Computed values

Ni9Al3C (P4/mmm); DFT (r2SCAN); D(E_F): 0.57 per eV per atom
LaAuAl5 (P4/mmm); DFT (r2SCAN); D(E_F): 0.28 per eV per atom
Ba3Sn2Bi3 (C2/m); r²SCAN+rVV10; D(E_F): 0.49 per eV per atom
LiEu3O4 (Pnma); DFT (r2SCAN); D(E_F): 1.25 per eV per atom
Ca3AgGa3Sn2 (P-62m); DFT (r2SCAN); D(E_F): 0.22 per eV per atom
Mg2PtZn6 (P-3m1); DFT (r2SCAN); D(E_F): 0.32 per eV per atom
Ba2Sr5Au4 (C2/m); DFT (r2SCAN); D(E_F): 0.55 per eV per atom
Ba2AuSi3 (Fddd); DFT (r2SCAN); D(E_F): 0.15 per eV per atom
VPd4Cu (Pmmm); DFT (r2SCAN); D(E_F): 0.57 per eV per atom
PdBiAs2 (C2/m); DFT (r2SCAN); D(E_F): 0.32 per eV per atom
Sc5ZrPt6 (Immm); DFT (r2SCAN); D(E_F): 0.67 per eV per atom
HfTiW14 (Cmmm); DFT (r2SCAN); D(E_F): 0.38 per eV per atom
CaRhIn6 (P4/mmm); DFT (r2SCAN); D(E_F): 0.31 per eV per atom
Ti3TaRh2 (P4/mmm); DFT (r2SCAN); D(E_F): 0.67 per eV per atom
VMnFe (P3m1); DFT (r2SCAN); D(E_F): 0.41 per eV per atom
GdY2Rh2PdTl3 (Amm2); DFT (r2SCAN); D(E_F): 0.59 per eV per atom
Cu2Ga2Al (Pmmn); DFT (r2SCAN); D(E_F): 0.20 per eV per atom
Sr2Ir3PdSb4 (P-4m2); DFT (r2SCAN); D(E_F): 0.49 per eV per atom
Sc2MgO (R-3m); DFT (r2SCAN); D(E_F): 0.63 per eV per atom
Sr2Cu7 (R-3m); DFT (r2SCAN); D(E_F): 0.41 per eV per atom
Ca5Ga4 (C2/m); DFT (r2SCAN); D(E_F): 0.58 per eV per atom
Co3Ni3Rh2 (Pmmn); DFT (r2SCAN); D(E_F): 0.68 per eV per atom
La8IrAs3Te4 (R-3m); r²SCAN+rVV10; D(E_F): 0.51 per eV per atom
La2Ag4ZnGa3 (P-4m2); DFT (r2SCAN); D(E_F): 0.64 per eV per atom
FeIr (Cm); DFT (r2SCAN); D(E_F): 0.72 per eV per atom
BaAgGe2 (Cmcm); DFT (r2SCAN); D(E_F): 0.37 per eV per atom
YPtAu (I4mm); DFT (r2SCAN); D(E_F): 0.40 per eV per atom
ScHfCuZn (P4mm); DFT (r2SCAN); D(E_F): 0.84 per eV per atom
La12Ni5Sn (Immm); DFT (r2SCAN); D(E_F): 0.89 per eV per atom
Zr2IrAl3 (R-3m); DFT (r2SCAN); D(E_F): 0.51 per eV per atom
Cr2Pu3N6 (I4/mmm); DFT (r2SCAN); D(E_F): 0.47 per eV per atom
Cu15ZnAl4 (P4/mmm); DFT (r2SCAN); D(E_F): 0.28 per eV per atom